| formula | symmetry | functional | remark | energy of mixing from PbCd3SSe3 and PbZn3SSe3 in the Pmm2 structure [meV/atom] |
|---|---|---|---|---|
| monoclinic Cd2 Pb1 S1 Se3 Zn1 | Pm | BLYP | doubtful: the cell and its end members may not have kept one structure | 4.051 |